## Tl₂SeI₄ (space group I4/mmm)
DFT-LDA results
calculated largest gap near E_F: 0.703 eV
calculated energy of the lowest unoccupied state relative to the highest occupied state: 0.703 eV

## Ga₅Al₃P₃As₅ (space group P3m1), silicon incorporated on the gallium sublattice (site 1 of 5), 1 out of 15
HSE06 hybrid DFT results
remark: doubtful
calculated largest gap near E_F: 1.159 eV
total magnetic moment per cell: 0.500 Bohr magnetons
maximum site-projected spin moment: 0.041 Bohr magnetons

## La2S3 (space group C2/m), neutral S vacancy (site 2 of 2), 30-atom cell
HSE06 hybrid DFT results
calculated largest gap near E_F: 1.772 eV
calculated energy of the lowest unoccupied state relative to the highest occupied state: 0.000 eV
maximum site-projected spin moment: 0.129 Bohr magnetons
measured: undoped La2S3 (phase not stated): band gap = 2.8 eV

## In7AlP4As4 (space group Cm)
B1WC results
calculated largest gap near E_F: 0.919 eV
calculated energy of the lowest unoccupied state relative to the highest occupied state: 0.919 eV

## Sc₂C₃N₆ (space group C2/m)
GW (G0W0 from PBE) results
calculated largest gap near E_F: 3.202 eV
calculated energy of the lowest unoccupied state relative to the highest occupied state: 3.202 eV

## tetragonal silver gallium sulfide, sodium incorporated on the gallium sublattice, 1 out of 10
r2SCAN-L results
calculated largest gap near E_F: 1.364 eV
calculated energy of the lowest unoccupied state relative to the highest occupied state: 0.000 eV
measured: undoped AgGaS2 (I-42d): band gap = 2.6 eV

## scandium aluminate perovskite, germanium incorporated on the aluminum sublattice, 12.5% Ge substitution
DD-r2SCANH results
calculated largest gap near E_F: 4.748 eV
calculated energy of the lowest unoccupied state relative to the highest occupied state: 2.210 eV
total magnetic moment per cell: 1 Bohr magnetons
maximum site-projected spin moment: 0.313 Bohr magnetons

## calcium titanate-type magnesium aluminate, sulfur incorporated on the oxygen sublattice (next to 4 Al), 4.17% S substitution
DD-r2SCANH results
calculated largest gap near E_F: 8.023 eV
calculated energy of the lowest unoccupied state relative to the highest occupied state: 8.023 eV